When the (0001) face of rhombohedral Ca$_{2}$Zr$_{3}$C$_{2}$O$_{3}$ in R$\bar{3}$m, rhombohedral is calculated with r2SCAN, the E$_{surf}$ is 1.45 J m⁻².